DFT results

- gaseous 4-MeOC6H4NH2⁺, doublet, cation of: 4-methoxyaniline: ωB97X-D3(BJ) Hirshfeld fragment charge q(NH2) 0.29 e, lowest Hirshfeld charge q(C) among C atoms with no bonded H neighbors 0.10 e, most positive Hirshfeld partial charge on any carbon atom not bound to hydrogen 0.14 e, lowest net Hirshfeld charge on any CH fragment 0.06 e, highest q_Hirshfeld among the CH groups 0.09 e, Hirshfeld charge on O -0.07 e
- gaseous 4-CF3C6H4NH2⁺, doublet, cation of: 4-(trifluoromethyl)aniline: ωB97X-D3(BJ) Hirshfeld fragment charge q(NH2) 0.37 e, lowest Hirshfeld charge q(C) among C atoms with no bonded H neighbors 0.04 e, most positive Hirshfeld partial charge on any carbon atom not bound to hydrogen 0.25 e, lowest net Hirshfeld charge on any CH fragment 0.09 e, highest q_Hirshfeld among the CH groups 0.11 e, partial charge per F atom (Hirshfeld) -0.07 e